Computed values

elemental silicon (Si), thallium at a substitutional site (TlSi), charge 0, spin 1/2, about C3v symmetry, nucleus: Si with 4 Si at 2.35 to 2.36 Å, 6.14 Å from the atom with the most spin, mean of 3 alike / r2SCAN on HSE06 geometries (remark: probably depends on the cell's size) / N↑ − N↓ in the atom's Voronoi cell: 0.021 electrons